Calculated properties

We ran PET-OMAD-S (machine-learned potential) on BaPt3Cu2 (P6/mmm) (remark: without LO-TO splitting) and found that its highest phonon wavenumber at q = 0 (without LO–TO splitting) is 246 cm-1.